{"formula": "Ta2W2Ru", "sg": "No. 139", "case": "neutral Ru_Ta, 25-atom supercell, referenced to the pure elements", "xc": "PBEsol", "formation energy E_f [eV]": 1.17}
{"formula": "Zn7Al", "sg": "No. 225", "case": "neutral Vac_Zn (next to 12 Zn), 32-atom simulation cell, Al-rich chemical potentials", "xc": "LDA", "remark": "doubtful: it includes the strain energy of another functional's geometry", "formation energy E_f [eV]": 0.58}